Simulation summary

MACE-MPA-0 (machine-learned potential) gives MoNbV2C3 [R3m] a lowest optical phonon frequency at Γ (imaginary shown as negative) of 89.60 cm^-1.
PET-OMat-S (machine-learned potential) predicts that Al2Mo2AgCu3 [P4mm] has a lowest optical phonon frequency at Γ (imaginary shown as negative) of 61.29 cm^-1.